Compound, Symmetry, Case, Theory, Remark, Result, expt.
HfTi₂GeO₈, Cm, "In dopant on a Ti site (5-fold site), site fraction 1/6", DFT-PBEsol, -, energy of substitution 6.50 eV, -
perovskite CaSnO₃, -, -, HISS+SOC, -, calculated band gap 5.24 eV, band gap = 4.4 eV (orthorhombic perovskite)
VMnFeGa, F-43m, -, r2SCAN+rVV10, doubtful, calculated band gap 0.00 eV, -
Au₄GeBi₂, P2₁/m, "neutral native Ge interstitial, 28-atom supercell, referenced to the pure elements", DFT-PBEsol, -, E_f 0.42 eV, -
LaNi9In2, P4/mbm, "(100) surface, 8.2 Å film", r2SCAN+rVV10, -, E_vac − EF 4.53 eV, -
ZrCoPt2, P4/mmm, "neutral Zr vacancy, 32-atom cell", r2SCAN+rVV10, -, density of electronic states g(E) within roughly 0.4 eV on either side of the Fermi level 0.434 states/eV per atom; spin polarization around the Fermi energy -62.55 %; total magnetization of the cell 10.63 Bohr magnetons; largest on-site spin moment 1.788 Bohr magnetons, -
NiCuZnAl, F4̄3m, -, DFT-PBEsol, -, wavenumber of the lowest-lying optical phonon at the Brillouin zone centre (negative if imaginary) 156.1 cm^-1, -
Sr₂AgPdAu₈, P6̄m2, -, DFT-PBEsol, -, calculated band gap 0.00 eV, -
Sc₃Ru₂Co, P4/mmm, -, DFT-r2SCAN, -, density of electronic states g(E) within roughly 0.2 eV on either side of the Fermi level 0.560 states/eV per atom, -
Cd₂ZnSSe₂(112̄0) surface, P3m1, 10.3-Å-thick slab, DFT-HSE06, -, calculated band gap 2.42 eV, -
MgTiO₃(010) surface, P1̄, 9.7-Å-thick slab, DFT-HSE06, -, electron affinity 3.26 eV, -
SrZn2F6, C2/m, "neutral Cu interstitial, 36-atom cell, from the pure elements", vdW-DF-C09, -, E_f 3.17 eV, -
Mg₄PdAl(100) surface, I422, 6.7-Å-thick slab, DFT-PBEsol, doubtful, density of electronic states g(E) within roughly 0.2 eV on either side of the Fermi level 0.447 states/eV per atom, -
YAl4Sn, F-43m, "neutral Sn vacancy, 48-atom cell", r2SCAN+SOC, -, density of electronic states g(E) within roughly 0.4 eV on either side of the Fermi level 0.565 states/eV per atom, -
In₃Ga₂P₂As₃(010) surface, Cm, 8.2-Å-thick slab, r2SCAN+D3(BJ)-ATM, -, ionization potential 5.27 eV, -
SrZn₃(100) surface, Pmmn, 10.7-Å-thick slab, DFT (LDA), doubtful: it includes the strain energy of another functional's geometry, E_surf 0.96 J m-2, -
CaTlTeI, R3m, "neutral Te vacancy, simulation box of 28 atoms", r2SCAN+rVV10, -, average nearest-neighbor outward relaxation at the defect site -0.362 Å; maximum host-atom displacement 0.778 Å, -
MnPdP(100) surface, P4/nmm, 3.6-Å-thick slab, HSE12s, -, net magnetization 1.33 μB/atom, -
CdVO3, Pnma, "(100) surface, 14.3 Å film", DFT-HSE06, -, largest on-site spin moment 0.783 Bohr magnetons, -
RbKLi₂Se₂, P4mm, "neutral K-on-Rb antisite defect, simulation box of 48 atoms", SCAN, -, calculated widest band gap in the vicinity of the Fermi level 2.992 eV; calculated HOMO-LUMO gap 2.992 eV, -
Tl₂TiFCl₄, P4/mmm, "neutral F vacancy, 32-atom supercell, referenced to the pure elements", DFT-HSE06, doubtful: it includes the strain energy of another functional's geometry, E_f 6.21 eV, -
NiAs-type TiS(112̄0) surface, -, 14.4-Å-thick slab, DFT-r2SCAN, -, density of electronic states g(E) within roughly 0.2 eV on either side of the Fermi level 0.719 states/eV per atom, -
Sc₄Zr₅(110) surface, I4/mmm, 20.2-Å-thick slab, PET-OMAD-S (machine-learned potential), -, E_surf 1.10 J m-2, -
W₈Cr(110) surface, I4/mmm, 13.2-Å-thick slab, DFT-r2SCAN, -, E_surf 3.47 J m-2, -